Simulation summary

Formula; Theory; Remark; Relaxed-ion interfacial 1/C [m²/F]; Extra SiO₂-equivalent thickness with electronic and lattice screening [Å]
MgO(100)/HfN(100); r2SCAN+rVV10; "an idealized interface; this method failed its lab check"; -0.8; -0.3
SrF2(111)/Ru(0001); r2SCAN+rVV10; "an idealized interface; this method failed its lab check"; -2.6; -0.9